First-principles data

compound; symmetry; method; result
Sc4AuSiN; Cmcm; r2SCAN; "reflectance dip wavelength 740 nm; reflectivity at the dip 44 %"
Sc5ZnSn3; P6_3/mcm; r2SCAN; "L* (CIELAB colour) 76; redness (a*) -1; CIELAB b* 7; C* value in CIELAB color space 7"
TeO2; C2; r2SCAN; "elastic constant C11 32.0 GPa; elastic constant C12 23.1 GPa; elastic constant C13 19.4 GPa; elastic constant C22 33.3 GPa; elastic constant C23 11.4 GPa; elastic constant C33 124 GPa"
KRhIO6; P312; r2SCAN; "Vzz at the I nucleus 9.53 ×10²¹ V/m²; I-site field-gradient asymmetry parameter 0.10; I quadrupolar coupling constant CQ (absolute value) 159 MHz; highest I NQR frequency 47.5 MHz; Vzz at the O nucleus -13.5 ×10²¹ V/m²; O-site field-gradient asymmetry parameter 0.94"
Y2Mg2Pd3; C2/m; r2SCAN; "elastic constant C11 108 GPa; elastic constant C12 76.4 GPa; elastic constant C13 56.8 GPa; elastic constant C22 104 GPa; elastic constant C23 57.1 GPa; elastic constant C33 93.3 GPa"
Sr3Si5; Fdd2; r2SCAN; mean atomic volume 25.6 Å3/atom
Y2RhCu; P2_1/m; r2SCAN; "L* (CIELAB colour) 77; redness (a*) 1; CIELAB b* 0.00; C* value in CIELAB color space 1"
ZnIrTaO6; P4_2nm; r2SCAN; cohesive energy per atom with spin-orbit coupling (SOC) 5.45 eV per atom